{"formula": "tin(IV) sulfide", "case": "two-dimensional crystal, double layer, interlayer rotation 180°, S–S eclipsed across the interface", "xc": "PBE+D3(BJ)", "calculated smallest direct gap [eV]": 1.672}
{"formula": "SnBiSbTe4", "case": "sheet, two layers, parallel, Te over Bi", "xc": "rVV10", "calculated smallest direct gap [eV]": 0.516}
{"formula": "SnSSe", "case": "two-dimensional crystal, double layer, interlayer rotation 180°, Se–Se eclipsed across the interface", "xc": "HSEsol", "calculated smallest direct gap [eV]": 1.856}
{"formula": "ordered GaTe0.5Se0.5", "case": "two-dimensional crystal", "xc": "LDA+SOC", "calculated smallest direct gap [eV]": 0.847}
{"formula": "InGaSSe", "case": "two-dimensional crystal, bilayer, 0° twist, Se atop In", "xc": "HSE06+D3(BJ)", "calculated smallest direct gap [eV]": 2.168}
{"formula": "platinum(IV) oxide", "case": "two-dimensional crystal, two stacked monolayers, same orientation, oxygen above deeper-lying oxygen", "xc": "DFT (LDA)", "calculated smallest direct gap [eV]": 2.164}
{"formula": "tin(IV) selenide", "case": "two-dimensional crystal, bilayer, 0° twist, Se atop Sn", "xc": "r2SCAN+D3(BJ)", "calculated smallest direct gap [eV]": 1.188}
{"formula": "gallium(II) selenide", "case": "two-dimensional crystal, bilayer, 0° twist, Se atop Se", "xc": "PBE+D3(BJ)", "calculated smallest direct gap [eV]": 1.724}
{"formula": "InGaTe2", "case": "sheet, two layers, turned 180°, Te over In", "xc": "PBE+D3(BJ)", "calculated smallest direct gap [eV]": 0.943}
{"formula": "WTe2", "case": "sheet, two layers, turned 180°, Te over W", "xc": "DFT (PBEsol)", "calculated smallest direct gap [eV]": 1.057}
{"formula": "SbBiSeTe2", "case": "two-dimensional crystal, bilayer, 0° twist, Te atop Te", "xc": "hybrid DFT (HSE06)", "calculated smallest direct gap [eV]": 1.071}
{"formula": "indium(II) sulfide", "case": "two-dimensional crystal", "xc": "MS2", "calculated smallest direct gap [eV]": 2.291}